DFT results

NaTl (Fd-3m) (r2SCAN structure) was studied in r2SCAN + SOC + Boltzmann transport with a constant mean free path (remark: the same calculation in r2SCAN missed its lab check; the lattice has imaginary phonons at 295 K in one or more functionals), where its apparent charge-carrier density from the modulus of the mean Hall constant at 295 K equals 0.121 ×10²² cm⁻³ and its carrier Hall mobility normalised to a mean free path of 1 nm at 295 K equals 6.63 cm² V⁻¹ s⁻¹.